[r2SCAN+rVV10] Sc₆S₅ in No. 12, (131)-oriented surface: E_surf = 0.88 J m⁻²
[r2SCAN meta-GGA] SrYCuS3 in Pnma, (012) surface: E_surf = 0.71 J m⁻²
[r2SCAN+rVV10] phosphorus trioxide in No. 11, (111)-oriented surface: E_surf = 0.14 J m⁻²
[r2SCAN meta-GGA] CsAs₂Te₄ in No. 1, (100)-oriented surface: E_surf = 0.12 J m⁻²
[r2SCAN+rVV10] Ti₄ON₄ in No. 87, (110)-oriented surface: E_surf = 1.95 J m⁻²
[r2SCAN meta-GGA] MnPtZn₂ in No. 225, (110)-oriented surface: E_surf = 1.40 J m⁻²
[r2SCAN meta-GGA] CaCu₁₆Cd₇Si₈S₃₂ in No. 8, (110)-oriented surface: E_surf = 0.33 J m⁻²
[r2SCAN+rVV10] Ag2GaTe3 in Cc, (111) surface: E_surf = 0.42 J m⁻²
[r2SCAN+rVV10] Cu₂InGaS₄ in No. 121, (001)-oriented surface: E_surf = 0.55 J m⁻²
[r2SCAN meta-GGA] barium magnesium disilicate in No. 113, (001)-oriented surface: E_surf = 0.98 J m⁻²
[r2SCAN meta-GGA] ordered DySe₀.₅S₀.₅ in No. 166, (10-14)-oriented surface: E_surf = 0.67 J m⁻²
[r2SCAN meta-GGA] Na2CaSnS4 in I-4, (112) surface: E_surf = 0.49 J m⁻²
[r2SCAN meta-GGA] Nb5Si3 in P63/mcm, (10-11) surface: E_surf = 2.35 J m⁻²
[r2SCAN meta-GGA] Zr₃Fe₂Si₃ in No. 63, (010)-oriented surface: E_surf = 1.74 J m⁻²
[r2SCAN meta-GGA] Y3Ag4Al4 in Immm, (121) surface: E_surf = 1.11 J m⁻²
[r2SCAN+rVV10] Ag₂ZnGeTeS₃ in No. 8, (001)-oriented surface: E_surf = 0.55 J m⁻²
[r2SCAN+rVV10] Ba₃AlSb₃ in No. 64, (001)-oriented surface: E_surf = 0.40 J m⁻²
[r2SCAN meta-GGA] chalcopyrite copper aluminum disulfide in No. 122, (211)-oriented surface: E_surf = 0.75 J m⁻²
[r2SCAN meta-GGA] Mg₂Pt₂Ga in No. 71, (103)-oriented surface: E_surf = 1.21 J m⁻²
[r2SCAN+rVV10] Na2AgP in Cmcm, (001) surface: E_surf = 0.71 J m⁻²
[r2SCAN meta-GGA] SrAgP in No. 194, (10-12)-oriented surface: E_surf = 0.78 J m⁻²
[r2SCAN meta-GGA] Cu₂MgO₃ in No. 59, (031)-oriented surface: E_surf = 1.11 J m⁻²
[r2SCAN meta-GGA] Pt₂CuIn in No. 123, (111)-oriented surface: E_surf = 1.34 J m⁻²
[r2SCAN+rVV10] Na₇Al₂Sb₅ in No. 11, (101)-oriented surface: E_surf = 0.45 J m⁻²